Simulation summary

tetragonal Hf3GeO8 in P-4m2 by DFT (PBEsol) => density 9.492 g cm⁻³, average nearest-neighbor distance 2.005 angstrom, length of lattice vector a 3.507 angstrom, length of lattice vector c 10.47 angstrom, average of the 4 shortest interatomic distances from the Ge site 1.965 angstrom
hexagonal WMoSe4 in P-6m2, (0001)-plane biaxial strain: +1.5% by GFN1-xTB (tight binding) => mean atomic volume 19.9 Å^3/atom
cubic In3GaN4 in P-43m by PET-OMat-S (machine-learned potential) => enthalpy of formation -0.07 eV/atom
orthorhombic Co3Pd3Ni2 in Pmm2 by PET-OMat-S (machine-learned potential) => bulk elastic modulus 156 GPa